Calculated properties

According to PBEsol, GaInTe$_2$ in P4/mmm, no. 123 (at 3 GPa) has an electronic density of states near the Fermi level (within about 0.2 eV) of 0.428 states/eV per atom, an intraband plasma frequency ω$_p$ (isotropic average) of 6.403 eV, a bare in-plane plasma frequency ω$_p$,ab of 6.321 eV, an intraband plasma frequency ω$_p$ (E ∥ c) of 6.563 eV, a bulk resistivity × MFP, directional mean of 12.51 10⁻¹⁶ Ω m² and a ρλ figure of merit for basal-plane transport of 12.75 10⁻¹⁶ Ω m².

According to PBEsol, AgNiPdSn$_2$ in P3m1, no. 156 has a single-crystal elastic constant C33 of 191.3 GPa, a single-crystal elastic constant C44 of 35.99 GPa, a Poisson's ratio ν$_H$ in the Hill approximation of 0.365, a longitudinal sound velocity v$_l$ (polycrystalline) of 4.200 km/s, a S-wave velocity of the polycrystalline material of 1.935 km/s and a Debye temperature Θ$_D$ from the average sound velocity of 247.8 K.

At the AM05 level, AlNbO$_4$ in I4$_1$md, no. 109 (+1.5% shear strain between [001] and [100]) shows an E(ε) − E(0) of 0.777 meV per atom and a shearing stress of 1.652 GPa.

According to HISS, F$_7$InLuY in Amm2, no. 38 has a calculated lowest direct bandgap of 5.946 eV.

At the PBEsol level, In$_5$PSb$_4$ in R3m, no. 160 (-3% biaxial strain in the (0001) plane) shows a volume per atom of 31.4 Å³ per atom.

According to r2SCAN, HgPd$_2$Pt$_8$Zn in I4/mmm, no. 139 (on the lattice of Pt8Ni2ZnHg) (remark: without LO-TO splitting) has a top zone-centre optical mode of 227 1/cm.

At the SevenNet-0 (machine-learned potential) level, AsGaO$_4$ in Cmmm, no. 65 (remark: without LO-TO splitting) shows a top zone-centre optical mode of 791 1/cm.

At the r2SCAN+D4 level, InAlSb2 in Pmm2 shows a calculated lowest direct bandgap of 0.900 eV.

According to PBEsol, CHf$_2$NZr$_2$ in Cmmm, no. 65 has a volume per atom of 15.8 Å³ per atom.

At the HISS+SOC level, PdPt$_3$ in Cmmm, no. 65 shows a calculated bandgap energy of 0.00 eV.

According to PBEsol, TeZr$_2$ in P6$_3$/mmc, no. 194 has an electronic density of states near the Fermi level (within about 0.2 eV) of 0.438 states/eV per atom.

According to PBEsol, AgInSSe in Cc has a formation energy from the elements of -0.40 eV per atom.

According to HSE06+BSE, LaLuMgO$_6$Si in R3, no. 146 (remark: doubtful) has an E$_b$ (lowest direct exciton) of 0.898 eV, an E$_X$ (lowest bright state) of 6.057 eV and an index of refraction at 589 nm (excitons included) of 2.065.

According to HSE06, CoInIrSc in F$\bar{4}$3m, no. 216 (remark: without LO-TO splitting) has a top zone-centre optical mode of 266 1/cm.

At the r2SCAN level, Al$_2$CN$_2$O$_2$ in P6$_3$/mmc, no. 194 shows a formation energy from the elements of -1.72 eV per atom.

According to PBEsol, Ag$_2$Li$_2$Se$_4$Ti in C222, no. 21 has a volume per atom of 25.0 Å³ per atom.